When HfF4 adsorbed on amorphous SiO2 with 4.1 F per nm² (coverage 0.69 per nm², intact) is calculated with r2SCAN+rVV10 (remark: one small patch, and a learned potential made the glass; the surface is metastable, as it has a lower form), the adsorbate net charge from Bader analysis is -0.05 e and the vacuum level shift ΔE_vac due to adsorption is 0.30 eV.
We ran r2SCAN+rVV10 on SiH2 on a (2×2)-O overlayer at fcc hollows on Ir(111), θ_O = 1/4 ML (associative (non-dissociative) adsorption at 0.98 nm⁻²) (remark: at best metastable, as a reacted form is lower in r2SCAN+rVV10; a bond of the surface opens) and found that its adsorbate net charge from Bader analysis is 1.37 e and its ΔWF on adsorption is -0.09 eV.
We ran r2SCAN+rVV10 on CF2 adsorption on clean Ia-3 In2O3(111) (associative (non-dissociative) adsorption at 0.56 nm⁻²) (remark: electrons probably enter the slab's conduction band, so it's sensitive to the cell and method; a lower structure may have been missed; a bond of the surface opens) and found that its adsorbate net charge from Bader analysis is 0.98 e and its vacuum level shift ΔE_vac due to adsorption is -0.20 eV.
When NH2/Rh(211) is calculated with rev-vdW-DF2, the q_ads (Bader) is -0.24 e, the adsorption-induced work function change at a coverage of one adsorbate per 1.07 nm² is -0.43 eV and the ω_max of the adsorbate (harmonic) is 3447 1/cm.
When P adatom on Al/Rh-terminated RhAl(110) is calculated with rev-vdW-DF2, the q_ads (Bader) is -1.04 e, the adsorption-induced work function change at a coverage of one adsorbate per 1.01 nm² is 0.09 eV and the ω_max of the adsorbate (harmonic) is 292 1/cm.
When tBuCOOH adsorbed on diamond(100)-(2×1), with one H on each dimer atom (associative (non-dissociative) adsorption at 0.99 nm⁻²) is calculated with r2SCAN+rVV10, the adsorbate net charge from Bader analysis is -0.02 e and the vacuum level shift ΔE_vac due to adsorption is -0.21 eV.
We ran rev-vdW-DF2 on SiH2N(C(CH3)(NCH(CH3)2))(CH(CH3)2) adsorbed on Ni/Si-terminated NiSi(010) (axes b < a < c) and found that its q_ads (Bader) is -1.05 e, its adsorption-induced work function change at a coverage of one adsorbate per 1.73 nm² is -0.81 eV and its ω_max of the adsorbate (harmonic) is 3028 1/cm.
When Pt(MeCp)Me3 adsorbed on bare bixbyite Y2O3(111) (coverage 0.52 per nm², intact) is calculated with r2SCAN+rVV10 (remark: partly dissociated, with a bond stretched by over 18%), the adsorbate net charge from Bader analysis is -0.21 e and the vacuum level shift ΔE_vac due to adsorption is -0.12 eV.
We ran r2SCAN+rVV10 on SiMe3(NEt2) adsorbed on TiN(111), with a full layer of O in the places of the next N (associative (non-dissociative) adsorption at 1.08 nm⁻²) (remark: an idealized termination; a bond of the surface opens) and found that its adsorbate net charge from Bader analysis is 0.19 e and its ΔWF on adsorption is -2.68 eV.
We ran r2SCAN+rVV10 on N adsorbed on Si(110):H, one H per top Si atom (adsorbate loading of 0.80 per nm²) (remark: at best metastable, as a reacted form is lower in r2SCAN+rVV10; a bond of the surface opens) and found that its adsorbate net charge from Bader analysis is -1.94 e, its vacuum level shift ΔE_vac due to adsorption is 0.22 eV and its size of the Hirshfeld-partitioned spin moment on the adsorbed species is 0.44 Bohr magnetons.
We ran r2SCAN+rVV10 on SiMe3Cl adsorbed on a free monolayer of WS2 (coverage 0.72 per nm², intact) and found that its adsorbate net charge from Bader analysis is 0.00 e and its vacuum level shift ΔE_vac due to adsorption is -0.27 eV.
We ran rev-vdW-DF2 on CH2/Mo(321) and found that its q_ads (Bader) is -0.80 e, its adsorption-induced work function change at a coverage of one adsorbate per 1.11 nm² is -0.09 eV and its ω_max of the adsorbate (harmonic) is 2937 1/cm.
We ran r2SCAN+rVV10 on CHF3 adsorbed on fluorinated monoclinic HfO2(-111), with 18.3 F per nm² (coverage 0.76 per nm², intact) (remark: the surface is metastable, as it has a lower form) and found that its adsorbate net charge from Bader analysis is 0.02 e and its vacuum level shift ΔE_vac due to adsorption is -0.26 eV.
When SiClN(CH3)2 adsorbed on Si-terminated NiSi2(111) is calculated with rev-vdW-DF2, the q_ads (Bader) is -0.27 e, the adsorption-induced work function change at a coverage of one adsorbate per 1.15 nm² is -0.45 eV and the ω_max of the adsorbate (harmonic) is 3024 1/cm.
When AlMe3 adsorbed on fluorinated wurtzite ZnO(10-10), with 11.9 F per nm² (associative (non-dissociative) adsorption at 0.75 nm⁻²) is calculated with r2SCAN+rVV10 (remark: the surface is metastable, as it has a lower form; a bond of the surface opens), the adsorbate net charge from Bader analysis is 0.38 e and the vacuum level shift ΔE_vac due to adsorption is -0.77 eV.
We ran r2SCAN+rVV10 on SiMeCl3 adsorbed on bare C54-TiSi2(001) (associative (non-dissociative) adsorption at 0.64 nm⁻²) (remark: the thin slab distorts; the surface is metastable, as it has a lower form; at best metastable, as a reacted form is lower in r2SCAN+rVV10) and found that its adsorbate net charge from Bader analysis is -0.09 e and its ΔWF on adsorption is -0.41 eV.
We ran r2SCAN+rVV10 on F2 adsorbed on hydroxylated anatase TiO2(001), with 4.7 terminal OH per nm² (coverage 0.78 per nm², intact) (remark: the real surface's reconstruction is left out; at best metastable, as a reacted form is lower in r2SCAN+rVV10) and found that its adsorbate net charge from Bader analysis is -0.16 e and its vacuum level shift ΔE_vac due to adsorption is 0.21 eV.
When SiH4 adsorbed on chlorinated α-Al2O3(0001), with 5.1 terminal Cl and 5.1 bridging OH per nm² (associative (non-dissociative) adsorption at 0.73 nm⁻²) is calculated with r2SCAN+rVV10, the adsorbate net charge from Bader analysis is 0.02 e and the vacuum level shift ΔE_vac due to adsorption is -0.19 eV.
We ran rev-vdW-DF2 on CCHC adsorbed on the Al-terminated Al3Ti(110) surface and found that its q_ads (Bader) is -3.37 e, its adsorption-induced work function change at a coverage of one adsorbate per 1.4 nm² is 0.03 eV and its ω_max of the adsorbate (harmonic) is 2861 1/cm.
When CH3C(C)CH2 adsorbed on the Al-terminated RuAl(100) surface is calculated with rev-vdW-DF2, the q_ads (Bader) is -2.05 e, the adsorption-induced work function change at a coverage of one adsorbate per 1.07 nm² is 0.17 eV and the ω_max of the adsorbate (harmonic) is 3011 1/cm.
When aniline adsorbed on β-Si3N4(0001) with 6.0 NH2 and 6.0 NH per nm² (associative (non-dissociative) adsorption at 0.67 nm⁻²) is calculated with r2SCAN+rVV10, the adsorbate net charge from Bader analysis is -0.04 e and the vacuum level shift ΔE_vac due to adsorption is 0.54 eV.
When 1,3-dimethylimidazol-2-ylidene adsorbed on Co(0001), with a full layer of H in fcc hollows (coverage 1.19 per nm², intact) is calculated with r2SCAN+rVV10 (remark: at best metastable, as a reacted form is lower in r2SCAN+rVV10; a bond of the surface opens), the adsorbate net charge from Bader analysis is 0.17 e, the ΔWF on adsorption is -1.95 eV and the size of the Hirshfeld-partitioned spin moment on the adsorbed species is 0.01 Bohr magnetons.
We ran rev-vdW-DF2 on CF3C(O)2CHC(O)CF(O)O adsorbed on Cu(111) and found that its q_ads (Bader) is -2.80 e, its adsorption-induced work function change at a coverage of one adsorbate per 1.41 nm² is 0.99 eV and its ω_max of the adsorbate (harmonic) is 3060 1/cm.
When atomic I adsorbed on Ru(0001) precovered with 11.8 O per nm² (1.02 nm² cell) is calculated with rev-vdW-DF2, the q_ads (Bader) is 0.02 e, the adsorption-induced work function shift Δφ is -0.60 eV and the ω_max of the adsorbate (harmonic) is 131 1/cm.
When atomic O adsorbed on bare amorphous InGaZnO4 (coverage 0.86 per nm²) is calculated with r2SCAN+rVV10 (remark: one small patch, and a learned potential made the glass; a bond of the surface opens), the adsorbate net charge from Bader analysis is -0.68 e, the vacuum level shift ΔE_vac due to adsorption is 0.04 eV and the size of the Hirshfeld-partitioned spin moment on the adsorbed species is 0.00 Bohr magnetons.
When MoO2Cl2 adsorbed on the clean p(2×2) Si0.5Ge0.5(100) surface with buckled dimers (associative (non-dissociative) adsorption at 0.82 nm⁻²) is calculated with r2SCAN+rVV10 (remark: one random arrangement of the alloy; at best metastable, as a reacted form is lower in r2SCAN+rVV10), the adsorbate net charge from Bader analysis is -1.04 e and the vacuum level shift ΔE_vac due to adsorption is 0.20 eV.
When atomic H adsorbed on Si-terminated PtSi(011) (axes b < a < c) is calculated with rev-vdW-DF2, the q_ads (Bader) is -0.61 e, the adsorption-induced work function change at a coverage of one adsorbate per 1.58 nm² is -0.03 eV and the ω_max of the adsorbate (harmonic) is 2091 1/cm.
We ran r2SCAN+rVV10 on acetic acid adsorbed on bare rutile SnO2(110) (associative (non-dissociative) adsorption at 0.78 nm⁻²) (remark: at best metastable, as a reacted form is lower in r2SCAN+rVV10) and found that its adsorbate net charge from Bader analysis is 0.06 e and its vacuum level shift ΔE_vac due to adsorption is -0.77 eV.
When HCN* on Al/Ni-terminated NiAl(110) precovered with 7.5 Al(CH3)/nm² (in-plane cell area 0.94 nm²) is calculated with rev-vdW-DF2 (remark: an adsorbed state may be short-lived), the q_ads (Bader) is -1.66 e, the adsorption-induced work function shift Δφ is -0.09 eV and the ω_max of the adsorbate (harmonic) is 2790 1/cm.
When MoO2(NH3)* on the Mo/N-terminated β-Mo2N(001) surface is calculated with rev-vdW-DF2, the q_ads (Bader) is -0.82 e, the adsorption-induced work function change at a coverage of one adsorbate per 1.08 nm² is -0.82 eV and the ω_max of the adsorbate (harmonic) is 3480 1/cm.
We ran r2SCAN+rVV10 on TaCl5/θ-TaN(0001) with a full monolayer of NH on the next-layer N positions (associative (non-dissociative) adsorption at 1.12 nm⁻²) (remark: an idealized termination) and found that its adsorbate net charge from Bader analysis is -0.35 e and its ΔWF on adsorption is 1.08 eV.
We ran r2SCAN+rVV10 on H2O adsorbed on 4H-SiC(0001), with one H on each top Si atom (coverage 1.02 per nm², intact) and found that its adsorbate net charge from Bader analysis is -0.01 e and its vacuum level shift ΔE_vac due to adsorption is 0.01 eV.